* InGa7As3Sb5 (Pm), neutral Ga vacancy (site 4 of 7), 32-atom cell: r²SCAN mean outward relaxation of the nearest neighbours around the defect -0.491 Å, largest displacement magnitude among host-lattice atoms 2.120 Å
* CrPtNi3 (C2/m), (100) surface, 6.3 Å film: WC vacuum work function 4.1 eV
* Y6IrO12 (R-3), neutral O self-interstitial, 38-atom cell: LDA cell spin magnetic moment 6 Bohr magnetons, largest local magnetic moment (spin contribution) 1.458 Bohr magnetons
* Zr2Mn3Ge4 (Fmmm): LDA (remark: doubtful: it includes the strain energy of another functional's geometry) formation enthalpy -0.4 eV atom⁻¹